DFT results

We ran DFT-HSE06 on the point defect Cu(Co) in tetragonal BaCoGa6 (P4/mmm) (1 in 4) and found that its substitution energy is -0.87 eV.
When the orthorhombic ScAlTa2O8(100) surface (Cmmm) (9.7 Å film) is calculated with DFT-HSE06, the average nearest-neighbor distance is 1.887 Å, the z_max − z_min of the slab's atomic positions is 8.974 Å and the minimum nearest-neighbour distance is 1.744 Å.
When a sheet of trigonal SiTe (P-3m1) (1 layer) is calculated with DFT-HSE06, the computed band gap is 0.00 eV. Measurements on bulk SiTe (amorphous) find an optical gap of 1.24 eV (mobility edge to mobility edge transition, pump-probe reflectivity).
When the point defect F(O) (site 5 of 8) in triclinic SrUSe2O8 (P-1) (1 in 16) is calculated with DFT-PBEsol, the unit-cell edge length a is 5.744 Å, the lattice parameter b is 6.824 Å, the c-axis lattice parameter is 11.28 Å, the mean shortest interatomic distance from the doping site is 2.123 Å and the change in average atomic volume is 1.958 %.